gaseous LaH, name: lanthanum monohydride by B2GP-PLYP-D3(BJ)//ωB97X-D3(BJ) -> ΔE_elec(triplet − singlet) 0.13 eV
As in place of one Al atom in the top plane of the Al(111) surface by r2SCAN+rVV10 on rescaled rev-vdW-DF2 geometries (remark: the same calculation in rev-vdW-DF2 missed its lab check on pure metals) -> ΔE_sub (As from AsH₃(g) − 3/2 H₂(g), Al to Al(s)) -0.54 eV, energy change on moving the impurity to this site from an equivalent site 4.7 Å below the surface -0.55 eV
alpha-quartz SiO₂(0001) bearing 9.7 geminal silanol groups per square nanometer, N atom (in a molecule with no bond to the surface; bonded to 2 H and 2 C; donating 2 H bonds to O) of intact adsorbed HNMe2, coverage 0.70 per nm² by r2SCAN ΔSCF on r2SCAN+rVV10 geometries (remark: not checked against measurements) -> core-level N 1s binding-energy shift (relative to N bonded to H and 2 C in gaseous HNMe2) 1.86 eV, initial-state part of the N 1s shift (relative to N bonded to H and 2 C in gaseous HNMe2) 2.89 eV, final-state (screening) part of the N 1s shift (relative to N bonded to H and 2 C in gaseous HNMe2) -1.03 eV
m-ZrO₂ (100) slab in vacuum (P21/c, 12 cation layers), bare by r2SCAN+rVV10 (remark: not checked against measurements) -> average bond distance in metal layer 1 counting inward from the surface (mean of top and bottom) 2.086 Å, average bond distance in metal layer 2 counting inward from the surface (mean of top and bottom) 2.139 Å, average bond distance in metal layer 3 counting inward from the surface (mean of top and bottom) 2.144 Å, average bond distance in metal layer 4 counting inward from the surface (mean of top and bottom) 2.143 Å, average bond distance in metal layer 5 counting inward from the surface (mean of top and bottom) 2.143 Å, average bond distance in metal layer 6 counting inward from the surface (mean of top and bottom) 2.143 Å
amorphous Ta₂O₅ surface carrying 4.7 × 10¹⁴ OH/cm², band of the torsion of OH bonded to Ta (mixed with the Ta-O stretch of OH bonded to Ta; one mode per cell), 1.3 nm² cell by r2SCAN+rVV10 (remark: such values missed their lab check in r2SCAN+rVV10; one small patch, and a learned potential made the glass) -> ν̃_harm 675 1/cm, harmonic frequency ω of the deuterated analog (D for H) 491 1/cm
the aqueous cleavage of the Ga-O bond of Ga(OH)2(H2O)-OZn(OH)(H2O)2 (a cluster model of an oxide of In, Ga, Zn or Sn, such as IGZO or ITO) by HF with H3O⁺, 3 further explicit waters, etchant at 1 mol/L, its parts already together, a path on which the metal first binds the new group by ωB97M-V/SMD//B3LYP-D4 (remark: this method missed its lab check; includes the metal's uptake of water; the metal may hold too few waters; forms with a further bridge, which can be much lower, were left out) -> reactant complex (RC) electronic energy relative to infinitely separated reactants -159.8 kJ/mol, relative electronic energy of TS1 (Ga–F bond forming, separated reactants = 0) -132.4 kJ/mol, electronic energy of the uncleaved intermediate with a new non-water group attached to the metal, relative to the sum of the isolated reactant energies -185.9 kJ/mol, electronic energy of TS2 (Ga-O bond cleavage and H transfer) relative to the separated reactants -114.1 kJ/mol, electronic energy of the product complex relative to the isolated reactants -169.3 kJ/mol
uncovered Mo(110) surface, reaction ZnEt* → Zn* + Et* (further dissociation; following ZnEt2 → ZnEt* + Et*; the grafted Zn is bonded to three Mo of the surface), 1.12 nm² cell by transition-state theory on RPBE//r2SCAN+rVV10 (remark: not checked against measurements) -> decadic logarithm of the kinetic constant for passing over the barrier, k in s⁻¹, at 100 °C 3.8, decadic logarithm of the kinetic constant for passing over the barrier, k in s⁻¹, at 200 °C 5.6, decadic logarithm of the kinetic constant for passing over the barrier, k in s⁻¹, at 300 °C 6.7, decadic logarithm of the kinetic constant for passing over the barrier, k in s⁻¹, at 400 °C 7.5
hawleyite (cadmium(II) sulfide), yttrium incorporated on the cadmium sublattice (Y_Cd) by DD-RSH-CAM -> closest yttrium–sulfur distance, charge state +1 2.58 Å, Y displacement from the ideal lattice site, charge state +1 0.04 Å
CHOH* on PhEt-covered Ru(0001) (1.3 PhEt nm⁻²), 1.59 nm² cell, PhEt: ethylbenzene by rev-vdW-DF2 (remark: this method missed its lab check on clean surfaces; an adsorbed state may be short-lived) -> formation energy relative to CH₄(g), H₂O(g) and H₂(g) 1.40 eV
gaseous SiH(CH3)3, 10 Pa in 100 Pa of N2 by unimolecular rate theory on ωB97M-V//PBE0-D3(BJ) (remark: this method missed its lab check on main-group rates) -> log₁₀ of the overall single-step unimolecular decomposition rate (s⁻¹) at 100 °C -30.9, log₁₀ of the overall single-step unimolecular decomposition rate (s⁻¹) at 200 °C -21.5, log₁₀ of the overall single-step unimolecular decomposition rate (s⁻¹) at 300 °C -15.3, log₁₀ of the overall single-step unimolecular decomposition rate (s⁻¹) at 400 °C -10.8, onset temperature of one-step unimolecular decomposition, criterion k_tot = 0.01 s⁻¹ 705 °C
a-InGaZnO₄ at a low density of 5.53 g/cm³, O atom (bonded to 1 In and 3 Zn; 3.96 Å from the defect) at an O vacancy holding two H (charge 0; as two H on metals; the missing O was bonded to 1 Ga and 2 Zn; nearest metals Zn at 1.7 Å, Ga at 2.2 Å, Zn at 2.6 Å, Zn at 3.3 Å and Ga at 3.7 Å) by LAK on r2SCAN geometries (remark: such values missed their lab check; a learned potential made the glass; includes a lasting rearrangement of the glass) -> oxygen-17 quadrupolar coupling C_Q 1.84 MHz
oxygen vacancy near the a-Al₂O₃/a-In₃GaZn₂O₈ interface, 2.6 Å into the amorphous In3GaZn2O8 from interface 1, at a site bonded to 3 In + 1 Zn by HSE06 hybrid DFT (remark: one site in one model; the glass itself may hold the carrier; the defect moves or rebonds away from this site; a lower structure may be missing; this method missed its lab check) -> E(+2/0) − E_V, with E_V of amorphous In₃GaZn₂O₈ 2.11 eV, thermodynamic transition level (+2/0), energy below the conduction band minimum of amorphous In₃GaZn₂O₈ 0.16 eV, E(+2/0) − E_V, with E_V of amorphous Al₂O₃ 1.95 eV, thermodynamic transition level (+2/0), energy below the conduction band minimum of amorphous Al₂O₃ 3.49 eV